First-principles data

hexagonal TiSiC2 in P6_3mc
functional: r²SCAN
directionally averaged hole effective mass (harmonic mean): 0.822 m_e

orthorhombic Mg3Zn4O7 in Imm2, +0.75% shear strain between [010] and [100]
functional: PBEsol
directionally averaged hole effective mass (harmonic mean): 1.168 m_e
energy difference ΔE with respect to the unstrained lattice: 0.042 meV atom⁻¹
shear stress component: 0.144 GPa